With PBE0@PBE, we obtain for the neutral v_{O} defect (site 2 of 6) in AlGaIn2O6 in P1 (30 atoms per supercell) a theoretical widest gap in the density of states around E_F of 3.163 eV and a theoretical HOMO-LUMO gap of 3.163 eV.